First-principles data

1. Ti at the Σ7 (321)[-111] symmetric tilt grain boundary in bcc Mo, substituting for Mo 3.6 Å from the boundary plane, one solute atom per 0.93 nm²: DFT (r2SCAN) (remark: this method missed its lab check) segregation energy ΔE_seg from a bulk Mo substitutional site (negative if bound) 0.11 eV
2. tin at the coincidence-lattice interface of molybdenum (110) with the titanium-terminated (111) face of TiN, 1 solute per 0.98 nm², 14:13 surface unit cell match, twist angle 0.8°, TiN strain 0.2% and -2.7%: DFT (r2SCAN) (remark: not checked against measurements; an idealized interface, with no sites tried inside the TiN) segregation energy at the most stable site, relative to a substitutional site in bulk Mo (negative = favorable segregation) -0.75 eV